First-principles data

r²SCAN gives monoclinic B10Ba4ClF2NaO18 (P2_1/c, #14) a ΔE_hull of 0.0 meV/atom, an energy of cohesion of 6.40 eV per atom and a density ρ of 3.91 g cm⁻³. r²SCAN gives Tl2ThU3O12 (R-3m) a minimum uranium–oxygen bond distance d_min of 2.01 angstrom, a minimum thorium–oxygen bond distance d_min of 2.31 angstrom and a minimum thallium–oxygen bond distance d_min of 2.92 angstrom. r2SCAN+rVV10 predicts that Sn2GeS4 (Cm) has an energy separation ΔE to the next valence band of 1.68 eV. r²SCAN predicts that rhombohedral F6InNb (R-3m, #166) has an indium 5s occupation number per atom of 1.9, an occupied In 5s band center relative to the valence band maximum of -0.44 eV, an indium 5p occupation number per atom of 0.3, an occupied In 5p band center relative to the valence band maximum of -3.70 eV, a niobium 4d occupation number per atom of 2.2 and an occupied Nb 4d band center relative to the valence band maximum of -4.85 eV. r²SCAN gives Ni5RuPt4 (P4/mmm) an elastic stiffness C11 of 407 GPa, an elastic stiffness C12 of 152 GPa, an elastic stiffness C13 of 196 GPa, an elastic stiffness C33 of 313 GPa, an elastic stiffness C44 of 140 GPa and an elastic stiffness C66 of 87.5 GPa. r²SCAN gives orthorhombic F6PbRbRh (Imma, #74) an a-axis hole mass mh,a of 2.2 m0, a hole mass parallel to the c-axis of 2.4 m0 and an effective mass of holes in the b direction of 2.7 m0. HSE06 gives RaRh2O6 (P-31m) a calculated band gap of 1.42 eV. r²SCAN predicts that cubic Hf3NV3 (Fd-3m, #227) has a mean Bader charge on hafnium atoms of 1.10 e, a mean Bader charge on vanadium atoms of -0.45 e and a mean Bader charge on nitrogen atoms of -1.97 e.